Calculated properties

| Crystal | System | Functional | Remark | Shortest B-Ru contact [Å] | Shortest B-Al contact [Å] | net Bader charge of the B solute atom [e] | Dilation normal to the GB plane relative to the clean GB [Å] |
|---|---|---|---|---|---|---|---|
| interstitial B at the Σ7 (321)[-111] symmetric tilt grain boundary in CsCl-type RuAl | 3.0 solute atoms per nm² | r²SCAN | the solute changed the boundary's structure | 2.14 | 2.18 | -0.91 | 0.19 |